Computed values

Formula	Space group	Functional	Mean distance from As to its nearest neighbour [Å]
In₄Al₂B₂Sb₃As₅	Amm2	r²SCAN	2.207